When tetragonal Sc$_2$Pb in P4/nmm (cell parameters taken from Sc$_2$Sb) is calculated with OFR2, the calculated band gap is 0.00 eV.

We ran HSE06 hybrid DFT on tetragonal Ru$_2$Al$_3$ in I4/mmm (+0.75% uniaxial strain parallel to [100]) and found that its calculated band gap is 0.00 eV.

When Rb2PdH6 in Fm-3m (+0.5% biaxial strain in the (001) plane) is calculated with DFT (PBEsol), the volume is 16.9 Å³/atom.

We ran TM on orthorhombic TaReTe$_4$ in Pmmn and found that its electron effective mass is 0.95 m_e.

When tetragonal Na$_2$MgSiS$_4$ in I$\bar{4}$2m (cell parameters taken from Na$_2$MgGeS$_4$) is calculated with DFT (PBEsol), the elastic constant C13 is 12.73 GPa, the elastic constant C33 is 108.3 GPa, the elastic constant C44 is 8.90 GPa, the Poisson's ratio (Hill average) is 0.307, the longitudinal speed of sound in a polycrystal is 4.660 km/s and the transverse speed of sound in a polycrystal is 2.459 km/s.

We ran r2SCAN meta-GGA on Al3NiS6 in R-3 and found that its volume is 17.2 Å³/atom.

When monoclinic Al$_2$SeS in P2/m is calculated with HSE06 hybrid DFT, the electron effective mass is 0.92 m_e.

We ran GFN1-xTB (tight binding) on monoclinic MoCo$_2$NiSi$_5$ in Cm (-0.5% uniaxial strain parallel to [001]) and found that its energy relative to the unstrained cell is 0.064 meV/atom and its uniaxial stress, positive in tension is -0.375 GPa.

We ran RPA@r²SCAN on orthorhombic TiCr$_2$B$_4$ in Immm and found that its formation energy is -0.68 eV/atom.

In the lab, unstrained LiNbO3 (R3c) shows a smallest direct gap of 4.0 eV (single crystal, 298 K, direct transition). We ran DD-r²SCANH on ferroelectric LiNbO3 in R3c (+2.25% shear strain between [0001] and [11-20]) and found that its calculated smallest direct gap is 5.600 eV.

When FePb2SeTe2 in C2/m is calculated with TM, the largest spin moment on one atom is 3.042 μB.

We ran SevenNet-0 (machine-learned potential) on BaSiN2O8 in C2/m and found that its lowest optical phonon at the zone centre (negative if imaginary) is 76.09 cm⁻¹.

We ran SevenNet-0 (machine-learned potential) on orthorhombic Hf$_3$TaAu$_8$ in Immm and found that its shear modulus (Hill average) is 22.65 GPa, its Young's modulus (Hill average) is 65.07 GPa, its Poisson's ratio (Hill average) is 0.437, its longitudinal speed of sound in a polycrystal is 3.429 km/s, its transverse speed of sound in a polycrystal is 1.151 km/s and its elastic Debye temperature is 147.2 K.

We ran HSE06 hybrid DFT on monoclinic La$_4$TaAs$_2$Te in P2/m (remark: doubtful: the run may have ended in a false, metastable or unconverged electronic or spin state) and found that its density of states within about 0.2 eV of the Fermi level is 0.704 states/eV per atom, its shear modulus (Hill average) is 24.54 GPa and its Young's modulus (Hill average) is 64.49 GPa.

Experiment gives Cu2HgSnSe4 (tetragonal, I-42m) a band gap of 0.17 eV. When Cu2HgSnSe4 in Fmm2 is calculated with HSE06 hybrid DFT, the calculated band gap is 0.31 eV.

We ran HSE06+D3 on rhombohedral Sc$_4$Se$_3$Te$_3$ in R$\bar{3}$m (under biaxial strain of -1.5% in the (0001) plane) and found that its calculated smallest direct gap is 1.839 eV, its energy relative to the unstrained cell is 4.269 meV/atom and its mean in-plane stress, positive in tension is -1.636 GPa.